With RPBE//r2SCAN+rVV10, we obtain for a neutral Ga atom on In's site in InN (0001) surface, 2×2, In adatoms, otherwise adsorbate-free (surface cell area 1.30 nm²) (remark: r2SCAN+rVV10 missed its lab check) a segregation energy from the fifth atomic layer to the top atomic layer (a site that bears an adatom) (negative if favourable) of 0.00 eV. With HSE06-D3(BJ)//r2SCAN+rVV10, we obtain for a neutral C atom on N's site in clean GaN(000-1)-2×2 with Ga adatoms (1.05 nm² cell) (remark: r2SCAN+rVV10 missed its lab check; the polar slab has an unscreened field) a segregation energy from the fifth atomic layer to the top atomic layer (a site that bears an adatom) (negative if favourable) of -0.95 eV, a segregation energy from the fifth atomic layer to the top atomic layer (a threefold site) (negative if favourable) of -0.82 eV and an energy change on moving the solute from the fifth to the third atomic layer (negative if favourable) of -0.37 eV. With r2SCAN+rVV10, we obtain for a neutral Mg atom on In's site in InN (0001) surface, 2×2, In adatoms, otherwise adsorbate-free (surface cell area 1.30 nm²) (remark: this method missed its lab check; includes a rearrangement of the surface; the polar slab has an unscreened field) a segregation energy from the fifth atomic layer to the top atomic layer (a site that bears an adatom) (negative if favourable) of -0.51 eV. With r2SCAN+rVV10, we obtain for a neutral Mg atom on Ga's site in H-covered GaN(0001)-2×2 with N adatoms (1.05 nm² cell) (remark: this method missed its lab check; the dopant has lost some of that site's bonds; the polar slab has an unscreened field) a segregation energy from the fifth atomic layer to the top atomic layer (a site that bears an adatom) (negative if favourable) of -0.83 eV.